| crystal | symmetry | theory | remark | formation enthalpy [eV/atom] | experiment |
|---|---|---|---|---|---|
| B2Te5 | I4/m, tetragonal | PBE | - | 0.20 | - |
| PtSTe | P-6m2 | r2SCAN | doubtful: it includes the strain energy of another functional's geometry | 0.07 | - |
| CuNi4Co2Fe | Pmm2, orthorhombic | vdW-DF2 | doubtful: it includes the strain energy of another functional's geometry | 0.11 | - |
| Mo3Zr3C2N4 | P3m1, trigonal | PBE | - | -0.65 | - |
| beta′-ZnAg | - | PET-OMAD-S (machine-learned potential) | - | -0.07 | formation enthalpy = -6.27 kJ/mol, or -0.0325 eV/atom (β-brass (B2), 298 K) |
| In2AlN2Sb | Imm2 | PBE | doubtful: it includes the strain energy of another functional's geometry | 0.02 | - |
| InAlLuScO6 | R3, rhombohedral | SevenNet-0 (machine-learned potential) | - | -2.87 | - |
| TiWS2Te2 | P3m1, trigonal | PBE | doubtful: it includes the strain energy of another functional's geometry | -0.62 | - |
| ordered AlAs0.5Sb0.5 | R3m, rhombohedral | SevenNet-0 (machine-learned potential) | - | -0.32 | - |
| Zn4CuAs3 | P-6m2, hexagonal | MACE-MPA-0 (machine-learned potential) | doubtful: it relaxed to a cell whose proportions differ from the given one's by over 8% | 0.11 | - |
| Cu3InO2 | Pmma, orthorhombic | PBE | - | -0.42 | - |
| ZnSiP2 | P3m1, trigonal | PBEsol | - | -0.13 | ZnSiP2 (I-42d): formation enthalpy = -123.9 kJ/mol |